First-principles data

| compound | case | functional | volume [Å³/atom] |
|---|---|---|---|
| CuPt-ordered In$_{0.5}$Al$_{0.5}$P | -1.5% biaxial strain in the (0001) plane | PET-OMAD-S (machine-learned potential) | 22.4 |